Computed values

[r²SCAN-L] Ge4Si5C3 in P3m1, #156, +1.6% biaxial strain in (0001), no Poisson relaxation: calculated band gap = 0.00 eV
[PBEsol+DMFT] Zr3Ni4Ge4 in Immm, #71, biaxially strained by -2.4% in the (001) plane: maximum long-time d-shell magnetic moment in the paramagnetic phase = 0.065 μ_B, largest instantaneous d-electron local moment = 0.996 μ_B, QP mass enhancement = 1.192